When TiTaVIr$_3$Ge$_2$Bi (Cm) is calculated with HSE, the computed band gap is 1.48 eV. When Pb$_3$O$_2$(OH)$_2$·H$_2$O (P4$_2$/nmc) is calculated with vdW-DF-cx, the formation energy from the elements is -1.07 eV atom⁻¹. We ran RPBE on the (010) face of CuNiZrSc$_7$Ge$_6$ (P$\bar{1}$) (remark: on (010), next to Cu, Ge and Sc) and found that its RPBE energy of N$_2$ fragments coadsorbed on neighboring sites is -1.65 eV. We ran r²SCAN on the (114) face of Sn$_4$RuSr (I4/mcm) and found that its specific surface energy is 0.70 J m-2. We ran r2SCAN+rVV10 on chalcopyrite silver gallium ditelluride and found that its ρ is 5.96 g/cc, its energy above the lowest-energy combination of other phases is -25 meV atom⁻¹ and its cohesive energy is 3.10 eV atom⁻¹. Experimentally, it has a density of 6.05 g/cm³ (chalcopyrite, X-ray) and a cohesive energy of 2.81 eV per atom (heat of atomization). We ran r2SCAN+rVV10 on thallium(I) metavanadate (P2$_1$/m) and found that its V/N is 15.7 Å³/atom. When AlFeLi$_2$O$_4$ (P2/m) is calculated with r2SCAN+U, the largest local moment is 3.98 μB, the saturation magnetization is 0.00 T and the energetic preference for ferromagnetism over the lowest-lying alternative ordering is -11 meV per magnetic atom. When Mg$_{15}$CaO$_{16}$ (Pmma) is calculated with HSE, the total magnetic moment per atom is 0.00 μB/atom. We ran r²SCAN on In$_5$Se (C2/m) and found that its G-modulus is 13 GPa and its Young's modulus of elasticity is 35 GPa. We ran r2SCAN+rVV10 on TaCu$_2$CsS$_4$ (Ama2) and found that its ρ is 4.79 g/cc, its energy above the lowest-energy combination of other phases is -25 meV atom⁻¹ and its cohesive energy is 4.75 eV atom⁻¹. When Zn8Ge6IrTaO24 (P-1) is calculated with r2SCANh, the V/N is 9.5 Å³/atom. We ran vdW-DF-cx on TaSeBr (R3m) and found that its formation energy from the elements is -0.82 eV atom⁻¹. When the (110) face of SnIr$_2$Ti$_2$Te (I$\bar{4}$2d) is calculated with r²SCAN, the ionization potential (IP) is 4.34 eV. When Y$_8$AlSi$_2$O$_{20}$As (P1) is calculated with r²SCAN, the ρ is 4.82 g/cc, the energy above the lowest-energy combination of other phases is 35 meV atom⁻¹ and the cohesive energy is 6.76 eV atom⁻¹. When Ga$_2$ZnGeN$_4$ (P$\bar{4}$2m) is calculated with r²SCAN, the E$_b$ (hydrogenic donor) is 26.1 meV, the donor Bohr radius is 27.5 Å and the static dielectric constant for point-charge screening is 10.0. We ran r²SCAN on potarite (HgPd) and found that its computed band gap is 0.00 eV. When Tl2CaSe2 (P-3m1) is calculated with rev-vdW-DF2, the ρ is 6.60 g/cc and the energy above the lowest-energy combination of other phases is 18 meV atom⁻¹. We ran r2SCAN+U on V$_3$CeCa$_3$NaO$_{13}$ (P$\bar{1}$) and found that its ρ is 3.76 g/cc and its energy above the lowest-energy combination of other phases is 30 meV atom⁻¹. We ran HSE on W2MoCl6 (Cmce) and found that its computed E$_g$^dir is 3.83 eV. We ran HSE on CoGa$_5$B$_6$O$_{18}$ (P$\bar{3}$) and found that its computed band gap is 4.47 eV. We ran r²SCAN on alpha-aluminum trifluoride (R$\bar{3}$c) and found that its G-modulus is 69.6 GPa and its Young's modulus of elasticity is 140 GPa. We ran r²SCAN on the (010) face of BeBaO$_2$ (Fmmm) and found that its specific surface energy is 0.06 J m-2. We ran r²SCAN on Al$_2$CaSr$_2$As$_2$P$_2$ (C2/c) and found that its formation energy from the elements is -1.21 eV atom⁻¹. When Sc$_7$HgN$_7$ (P4/mmm) is calculated with r²SCAN, the total magnetic moment per atom is 0.00 μB/atom. When TiW2 (Fd-3m) is calculated with r²SCAN, the total magnetic moment per atom is 0.00 μB/atom. When the (001) face of Al$_2$Ga$_2$Rh$_2$Mn (P4mm) is calculated with r²SCAN (remark: on the second side of (001), next to Ga and Mn), the dissociative chemisorption energy of H$_2$ with fragments on neighbouring sites at the r²SCAN level is -0.92 eV. We ran r²SCAN on CrMn$_7$Co$_8$S$_{16}$ (P2) and found that its formation energy from the elements is -0.77 eV atom⁻¹. We ran r2SCAN+rVV10 on BaCaO2 (Pnma) and found that its V/N is 17.4 Å³/atom. We ran r²SCAN on the (10$\bar{1}$1) face of TiHf$_2$ (P$\bar{6}$m2) (slab: large) and found that its ΔE_Cl* (r2SCAN) is -2.87 eV, its energy of adsorption of OH (r²SCAN meta-GGA) is -2.60 eV and its atomic chlorine adsorption energy minus OH adsorption energy from the r²SCAN meta-GGA is -0.28 eV. We ran r²SCAN on RuBi$_{31}$O$_{48}$ (R3) (remark: the magnetic order is undecided) and found that its largest local moment is 0.60 μB, its saturation magnetization is 0.01 T and its energetic preference for ferromagnetism over the lowest-lying alternative ordering is 0.0 meV per magnetic atom. When the (0001) surface of MgTa2B6 (P6/mmm) (slab: large) is calculated with r²SCAN, the ΔE_H* (r2SCAN) is -0.70 eV, the ΔE_N* (r2SCAN) is 0.27 eV and the hydrogen adsorption energy minus nitrogen adsorption energy with the r2SCAN meta-GGA functional is -0.98 eV. We ran HSE on Te$_3$S$_2$O$_{15}$ (C2/c) and found that its computed E$_g$^dir is 2.08 eV.